CsNbO3 (R3m) was studied in r2SCAN+D3(BJ)-ATM, where its average electronic part of the relative permittivity equals 4.410, its long-wavelength index of refraction (isotropic average) equals 2.100 and its linear birefringence (e-ray index minus o-ray index) equals -0.189.
ordered Si<sub>1.75</sub>Ge<sub>1.25</sub>P<sub>4</sub> (No. 1) was studied in DFT (r2SCAN) (remark: doubtful), where its average electronic part of the relative permittivity equals 12.75 and its long-wavelength index of refraction (isotropic average) equals 3.570.
Within DFT (PBEsol), ZnPInS<sub>4</sub> (No. 74) (remark: doubtful) is found to have an average electronic part of the relative permittivity of 11.18 and a long-wavelength index of refraction (isotropic average) of 3.344.
Within AM05+U, Li2TiTeO6 (R3) is found to have an average electronic part of the relative permittivity of 4.047, a long-wavelength index of refraction (isotropic average) of 2.012 and a linear birefringence (e-ray index minus o-ray index) of -0.342.
In3AlP4 (I-42m) was studied in DFT (r2SCAN), where its average electronic part of the relative permittivity equals 8.931 and its long-wavelength index of refraction (isotropic average) equals 2.989.
Within DFT (PBEsol), MgCdSi<sub>2</sub>Sb<sub>4</sub> (No. 82) (remark: doubtful) is found to have an average electronic part of the relative permittivity of 15.38 and a long-wavelength index of refraction (isotropic average) of 3.922.
NbRhGe (F-43m) (+1.5% uniaxial strain along [110], other dimensions held) was studied in DFT (PBEsol) (remark: doubtful), where its average electronic part of the relative permittivity equals 22.92 and its long-wavelength index of refraction (isotropic average) equals 4.788.
CaSn<sub>4</sub>Se<sub>3</sub>S<sub>2</sub> (No. 8) was studied in DFT (r2SCAN) (remark: doubtful), where its average electronic part of the relative permittivity equals 19.37 and its long-wavelength index of refraction (isotropic average) equals 4.401.